DFT results

Q: What does rev-vdW-DF2 give for Ni(PF3)4 adsorbed on the mixed aluminum/nickel-terminated (110) face of NiAl already covered with 11.0 hydrogen atoms per square nanometer (1.64 nm² cell)?
A: The Ni-P bond length of the adsorbed species is 2.10 Å and the F-P bond length of the adsorbed species is 1.58 Å.